DFT (r2SCAN) gives a (10-10)-oriented film of HfZr2C3 (about 11 Å thick ({211} on the underlying cubic axes), with Ge for the outermost C) a work function of 4.74 eV.
DFT (PBEsol) gives a V4Fe5Al(1 0 1) slab (space group P4/mmm) (11.1 Å film) (remark: doubtful) a work function of 4.31 eV.
DFT (PBEsol) predicts that a Pt2SnBi(11-20) slab (space group P-6m2) (6.4 Å film) has a work function of 4.47 eV.
DFT (r2SCAN) gives the (100) surface of La4InTe3 (space group I4/mmm) (6.4 Å film) a work function of 3.18 eV.
BLYP predicts that a MgPd2Ag6(0 0 1) slab (space group C2/m) (12.0 Å film) (remark: doubtful) has a work function of 4.08 eV.
DFT (PBEsol) predicts that a Zr4CoAg(1 0 1) slab (space group P4/mcc) (6.2 Å film) has a work function of 3.59 eV.
hybrid DFT (HSE06) gives a (100) film of CaPdNiP2 (about 8 Å thick, with Ba for the outermost Ca) a work function of 3.09 eV.
DFT (r2SCAN) gives a Heusler ScNi2Ga(1 1 0) slab (4.2 Å film) a work function of 3.49 eV.